Simulation summary

## Mn5Pt in #65
mTASK results
net magnetic moment: 0.0 μB per atom

## Mg2Pt4B in #65, ε_biax = -2% in the (001) plane
PET-OMAD-S (machine-learned potential) results
volume: 14 Å³ per atom